crystal & space group & case & method & remark & result \\
\hline
SnCSi2Te8 & P3m1 & - & PBEsol & - & mean density of states in a window of roughly ±0.4 eV centred on E_F 0.726 states/eV per atom \\
Zr2SnMoTe8 & P2/m & - & PBEsol & not the ground state & mean density of states in a window of roughly ±0.4 eV centred on E_F 0.563 states/eV per atom; near-E_F spin polarization 10.66 %; largest on-site spin moment 0.589 μB \\
WIr3O8 & R-3 & (0001)-plane biaxial strain: -1.2% & PBEsol & - & mean density of states in a window of roughly ±0.4 eV centred on E_F 0.328 states/eV per atom; strain energy per atom 4.658 meV/atom; mean biaxial stress (tension positive) -6.399 GPa \\
Co3Ni2Si10 & C2/m & - & PBEsol & - & mean density of states in a window of roughly ±0.4 eV centred on E_F 0.204 states/eV per atom \\
TaSi5C6 & P3m1 & (11-20)-plane biaxial strain: -0.8% & LDA & - & mean density of states in a window of roughly ±0.4 eV centred on E_F 0.186 states/eV per atom \\
ZrSc5N6 & C2/m & with the lattice vectors of ZrTi5N6 & PBE & doubtful & mean density of states in a window of roughly ±0.4 eV centred on E_F 0.110 states/eV per atom \\
Si2GeSn & Cm & +0.5% [100] uniaxial strain & PBEsol & - & mean density of states in a window of roughly ±0.4 eV centred on E_F 0.124 states/eV per atom; strain energy per atom 0.139 meV/atom; longitudinal stress in uniaxial tension (+) or compression (−) 0.405 GPa \\
half-Heusler LuPtBi & - & - & PBE & - & mean density of states in a window of roughly ±0.4 eV centred on E_F 0.088 states/eV per atom \\
NbMo3S8 & Imm2 & - & GFN1-xTB (tight binding) & - & mean density of states in a window of roughly ±0.4 eV centred on E_F 0.313 states/eV per atom \\
TaNbC2 & P-6 & - & LDA (VWN) & - & mean density of states in a window of roughly ±0.4 eV centred on E_F 0.592 states/eV per atom \\
WRe2SnTe8 & Pm & under an applied pressure of 4 GPa & PBEsol & - & mean density of states in a window of roughly ±0.4 eV centred on E_F 0.602 states/eV per atom \\
CsW2N6 & Fd-3m & - & optB88-vdW & - & mean density of states in a window of roughly ±0.4 eV centred on E_F 1.020 states/eV per atom \\
HfVO4 & I4_1md & - & PBE & - & mean density of states in a window of roughly ±0.4 eV centred on E_F 0.371 states/eV per atom; near-E_F spin polarization 97.71 %; largest on-site spin moment 0.819 μB \\
MgIr6Ga6 & P6/mmm & - & LDA & - & mean density of states in a window of roughly ±0.4 eV centred on E_F 0.618 states/eV per atom \\
Nb3TiO8 & P2/m & - & PBEsol & - & mean density of states in a window of roughly ±0.4 eV centred on E_F 0.470 states/eV per atom \\
BaSrRu2O6 & Pmma & Pmma ordering, 67% unlike pairs & r²SCAN & doubtful & mean density of states in a window of roughly ±0.4 eV centred on E_F 0.811 states/eV per atom \\
Sn4S5SeTe2 & Cm & (010)-plane biaxial strain: +1.5% & r²SCAN & doubtful: the average over energy may be far from the value at the Fermi level itself, and can even change the other way & mean density of states in a window of roughly ±0.4 eV centred on E_F 0.150 states/eV per atom \\
Mn2CuNiIn8 & P422 & - & PW91 & - & mean density of states in a window of roughly ±0.4 eV centred on E_F 0.459 states/eV per atom; near-E_F spin polarization 1.03 %; largest on-site spin moment 3.270 μB \\
Ta6NbC7 & Immm & - & r2SCAN+SOC & - & mean density of states in a window of roughly ±0.4 eV centred on E_F 0.308 states/eV per atom \\
Mo6SbS8 & R-3 & +4.5% biaxial strain in the (0001) plane & r²SCAN & - & mean density of states in a window of roughly ±0.4 eV centred on E_F 0.457 states/eV per atom; strain energy per atom 26.75 meV/atom; mean biaxial stress (tension positive) 4.539 GPa \\
Nb8C5N & Cmmm & -1.5% biaxial strain in the (010) plane, other dimensions held & PBE & - & mean density of states in a window of roughly ±0.4 eV centred on E_F 0.410 states/eV per atom \\
Ti3C2Si MAX phase & - & (0001)-plane biaxial strain: -1.5% & LDA & - & mean density of states in a window of roughly ±0.4 eV centred on E_F 0.312 states/eV per atom \\
WV3Se6Te2 & P3m1 & with the lattice vectors of WMo3Se6Te2 & PBE & - & mean density of states in a window of roughly ±0.4 eV centred on E_F 0.368 states/eV per atom; near-E_F spin polarization -25.82 %; largest on-site spin moment 1.299 μB \\
Pt7PdGeSi7 & Pm & +1.5% uniaxial strain along [001] & LDA & - & mean density of states in a window of roughly ±0.4 eV centred on E_F 0.287 states/eV per atom \\